{"compound": "BaSrHf2O6", "space_group": "R3", "method": "DFT-PBEsol", "theoretical electronic band gap [eV]": 4.46}
{"compound": "Al6AgCuW4", "space_group": "C2/m, no. 12", "method": "DFT-PBEsol", "mean atomic volume [Å3/atom]": 14.8}
{"compound": "Ni3PdSi4", "space_group": "Amm2, no. 38", "system": "-1% (100) biaxial strain", "method": "SevenNet-0 (machine-learned potential)", "E_strain [meV per atom]": 1.081, "average in-plane stress (tensile positive) [GPa]": -1.445}
{"compound": "TiGeO4", "space_group": "Cmmm, no. 65", "method": "DFT-r2SCAN", "remark": "doubtful: two programs disagree under PBEsol", "static k value": 55.5}
{"compound": "Al2GaAs3", "space_group": "P31m, no. 157", "method": "DFT-PBEsol", "frequency of the lowest Γ-point optical mode (negative values denote imaginary frequencies) [cm-1]": 62.26}
{"compound": "CuSnBi", "space_group": "F-43m", "system": "at 4.5 GPa", "method": "DFT-PBEsol", "frequency of the lowest Γ-point optical mode (negative values denote imaginary frequencies) [cm-1]": 102.2}
{"compound": "CoRuTa", "space_group": "P6_3/mmc, no. 194", "system": "uniaxial strain ε = -3% along [0001]", "method": "DFT-PBEsol", "mean atomic volume [Å3/atom]": 13.2}
{"compound": "SiSn", "space_group": "Pmna", "method": "HISS", "D(E) averaged from about 0.2 eV below to about 0.2 eV above E_F [states/eV per atom]": 0.045}
{"compound": "CuAu2PSe4", "space_group": "I-4, no. 82", "method": "DFT (LDA)", "mean atomic volume [Å3/atom]": 22.0}
{"compound": "Al6Zn2Ni", "space_group": "P-62m, no. 189", "method": "DFT-PBEsol", "bulk elastic modulus [GPa]": 88}
{"compound": "CrTiNa2Se4", "space_group": "P2/m, no. 10", "method": "DFT-HSE06", "E_f [eV atom⁻¹]": -1.24}
{"compound": "TiSrSb", "space_group": "I4/mmm, no. 139", "system": "(110)-plane biaxial strain: +1%, cell clamped out of plane", "method": "DFT-PBEsol", "D(E) averaged from about 0.2 eV below to about 0.2 eV above E_F [states/eV per atom]": 1.042, "E_strain [meV per atom]": 1.759, "average in-plane stress (tensile positive) [GPa]": 1.027}
{"compound": "Al2PAs", "space_group": "P2_1/m, no. 11", "method": "DFT (LDA)", "remark": "doubtful", "electron effective mass [m_0]": 0.18}
{"compound": "NiBaO2", "space_group": "Cmcm, no. 63", "system": "+2.4% shear, axes [001] and [010]", "method": "DFT-HSE06", "nearest-neighbor distance averaged over all atoms [Å]": 2.075, "distance from nickel to the closest atom in its first coordination shell [Å]": 1.874, "longest Ni–neighbour distance in the first coordination sphere [Å]": 1.874}
{"compound": "LaCaSi2", "space_group": "Cmcm, no. 63", "method": "DFT-r2SCAN", "theoretical electronic band gap [eV]": 0.00}
{"compound": "TiZrSi2O8", "space_group": "Immm, no. 71", "method": "DFT-PBEsol", "frequency of the lowest Γ-point optical mode (negative values denote imaginary frequencies) [cm-1]": 35.89, "isotropic average of the lattice thermal conductivity tensor at room temperature [W m⁻¹ K⁻¹]": 7.928, "average lattice thermal conductivity of the isotopically pure crystal at room temperature [W m⁻¹ K⁻¹]": 7.975}